compound; space group; case; method; remark; result
Mg₂GeO₄; #74; +1% uniaxial strain along [001]; GGA-PBEsol; -; "ΔE vs. the undeformed cell 0.565 meV atom⁻¹; σ_uniaxial (tensile > 0) 1.749 GPa"
Bi₄Se₃O₄; #38; -; r2SCAN meta-GGA; -; electron effective mass 0.44 m_e
nickel nitride Ni₃N; #182; -; PBEsol+SOC; -; density of electronic states g(E) within roughly 0.2 eV on either side of the Fermi level 0.607 states/eV per atom
tin oxide Sn₄O; #221; -; r2SCAN meta-GGA; without LO-TO splitting; ω_max(Γ) 81 1/cm
tungsten molybdenum tin germanide W₃Mo₃SnGe; #146; on the lattice of Nb3Mo3SnGe; r2SCAN meta-GGA; -; "ρph(300 K) in the ab plane 23.52 μΩ·cm; phonon-limited resistivity along the c axis at room temperature 23.31 μΩ·cm; λe-ph 0.529; electronic mean free path ℓ at room temperature 4.935 nm"
ZnAu₂SiSe₂S₂; #5; -; GGA-PBEsol; without LO-TO splitting; ω_max(Γ) 464 1/cm
Ga7P5As2; R3m; -; PET-OMat-S (machine-learned potential); without LO-TO splitting; ω_max(Γ) 367 1/cm
ScZn₂NO₂; #36; on the lattice of Zn2GaNO2; MACE-MPA-0 (machine-learned potential); -; wavenumber of the lowest-lying optical phonon at the Brillouin zone centre (negative if imaginary) 95.98 1/cm
Cs₂SeI₄; #139; -1.2% biaxial strain in the (001) plane; WC; -; "ΔE vs. the undeformed cell 0.680 meV atom⁻¹; ⟨σ∥⟩ (tension positive) -0.156 GPa"
LuAlWO6; P312; -; AK13; -; "⟨ε∞⟩ 4.089; n∞ (orientational average) 2.022; linear birefringence (e-ray index minus o-ray index) -0.100"
Y₂CS; #166; -; vdW-DF3-opt1; -; cell volume per atom 18.5 Å³ per atom
LaCu₄In intermetallic; #65; -; r2SCAN meta-GGA; -; enthalpy of formation -0.22 eV per atom